Crystal & Space group & System & Method & Remark & Result \\
\hline
HfCl4 adsorbed on bare hexagonal La2O3(0001) & - & coverage 0.83 per nm², intact & RPA@PBEsol//r2SCAN+rVV10 & not checked against measurements & adsorption energy (negative if bound) -2.70 eV \\
α-quartz SiO$_{2}$ & P3$_{2}$21 & F-F pair (F$_{O}$–F$_{O}$), charge -1, spin 1/2, about C1 symmetry, nucleus: O with 2 Si at 1.59 to 1.68 Å, 3.71 Å from the atom with the most spin & DD-PBE0 on HSE06 geometries & this charge is never the stable one & isotropic ¹⁷O hyperfine coupling a -48.5 MHz; axial ¹⁷O hyperfine coupling b (A∥ = a + 2b) -8.17 MHz; quadrupole coupling eQVzz/h of ¹⁷O -4.87 MHz; net spin on the atom (in its Voronoi cell) 0.055 electrons \\
AlH$_{2}$I* on Al/Co-terminated CoAl(110) & - & - & rev-vdW-DF2 & this method missed its lab check; some starts fell apart, so it may be short-lived & adsorption energy (negative if bound) -3.62 eV; formation energy (against Al(s), HI(g) and H2(g)) -3.68 eV \\
CH$_{3}$CH$_{2}$CH$_{2}$CH* -> CH$_{3}$CH$_{2}$CH$_{2}$C* + H* on γ-TiAl(110) with Al termination & - & - & RPBE//rev-vdW-DF2 & not checked against measurements & reaction energy (each species adsorbed separately) -0.30 eV \\
O in place of one Si atom 4.5 Å below the Si-terminated CoSi2(111) surface & - & O relaxes off the site & BEEF-vdW on rescaled rev-vdW-DF2 geometries & the same calculation in rev-vdW-DF2 missed its lab check on pure metals; the thin clean slab is slightly more stable with its upper planes slid; in this small cell a structure with slid planes lies lower; reference state: in this small cell a structure with slid planes lies lower & segregation energy (from the like site 6.1 Å deep, negative if this site is favored) -0.02 eV \\
In-Ga-O in the amorphous phase (In:Ga at. ratio 1:1) & - & In atom (neighbours O at 2.10, 2.12, 2.23, 2.23, 2.24, 2.40 and 2.60 Å; nearest metal Ga at 3.00 Å; 4.77 Å from the defect) at an O vacancy (charge +1; the missing O was bonded to 3 In and 1 Ga; nearest metals Ga at 2.1 Å, In at 2.1 Å, In at 2.3 Å, In at 2.5 Å and Ga at 3.3 Å) & HSE06 on r2SCAN geometries & a learned potential made the glass; this form is never the stable one in HSE06 & net s spin on the atom (in its PAW sphere) 0.004 electrons; net p spin on the atom (in its PAW sphere) 0.002 electrons; net d spin on the atom (in its PAW sphere) 0.000 electrons \\
cyclo[CCHCHCHCHCH]* → cyclo[CCCHCHCHCH]* + H* on Rh(211) & - & - & RPBE//rev-vdW-DF2 & - & activation barrier from the adsorbed reactant 0.79 eV \\
NiSi & Pnma & randomly placed interstitial O atoms, 12.0 per 100 lattice sites & PBEsol & a cell changed shape, which a film might not allow; not fully relaxed & density of states at the Fermi level 0.34 states/(eV atom) \\
hydroxylated monoclinic HfO$_{2}$($\bar{1}$11) with 2.3×10¹⁴ cm⁻² terminal and 2.3×10¹⁴ cm⁻² bridging OH groups & - & reaction O-H* + Ta(NtBu)(NEt2)3 → O-Ta(NtBu)(NEt2)2* + HNEt2 (first ligand exchange), 1.31 nm² supercell & transition-state theory on ωB97M-V//r2SCAN+rVV10 & r2SCAN+rVV10 missed its lab check on barriers; the products lie above the transition state & log10 of the rate constant of crossing the barrier in s⁻¹ (from the adsorbed state, 100 °C) 8.9; log10 of the rate constant of crossing the barrier in s⁻¹ (from the adsorbed state, 200 °C) 9.6; log10 of the rate constant of crossing the barrier in s⁻¹ (from the adsorbed state, 300 °C) 10.0; log10 of the rate constant of crossing the barrier in s⁻¹ (from the adsorbed state, 400 °C) 10.3 \\
gaseous PtCl2 & - & - & PBE0-D3(BJ) & spin-orbit coupling is treated only roughly & Pt-Cl distance (centre to ligand) 2.145 Å; intrinsic atomic orbital charge on the central Pt 0.55 e; Bader charge on the central Pt 0.61 e \\
decomposition of surface-bound Rh(CH$_{2}$CHCH$_{2}$) to Rh* and CH$_{2}$CHCH$_{2}$* on Al/Rh-terminated RhAl (110) & - & - & harmonic transition-state theory on optB88-vdW//rev-vdW-DF2 & the same calculation in rev-vdW-DF2 missed its lab check on barriers; DFT didn't follow the whole path & log10 of the forward rate constant in s⁻¹ (200 °C) 2.6; log10 of the forward rate constant in s⁻¹ (300 °C) 4.4; log10 of the forward rate constant in s⁻¹ (400 °C) 5.7; log10 of the backward rate constant in s⁻¹ (300 °C, per site at unit coverages) 7.2 \\
the gas-phase reaction AlBr3(CO) → AlBr3 + CO & - & - & a collision-limit estimate on ωB97M-V//PBE0-D3(BJ) & not checked against measurements & log10 of an upper bound on the high-pressure rate constant in s⁻¹ (200 °C) 12.6 \\